## 9R-barium ruthenium trioxide (space group No. 166), rubidium substituting for barium (RbBa) (site 1 of 2), x_Rb = 16.7%
DFT (r2SCAN) results
lattice constant a: 5.749 Å
lattice constant c: 21.65 Å
mean distance from the doped site to its 12 nearest neighbours: 2.939 Å
change in volume per atom: 0.395 %